Simulation summary

| Crystal | Space group | Theory | Result |
|---|---|---|---|
| cubic Fr2LiBiBr6 | Fm-3m | r2SCAN+rVV10 | mean Bader basin volume (Fr) 43.1 Å³; mean Bader basin volume (Li) 3.9 Å³; mean Bader basin volume (Bi) 21.2 Å³; mean Bader basin volume (Br) 38.8 Å³ |
| hexagonal SrCuAu | P-6m2 | DFT (r2SCAN) | colour CIELAB (L*) 75; colour CIELAB (a*) 4; colour CIELAB (b*) 0.00; colour CIELAB (C*) 4 |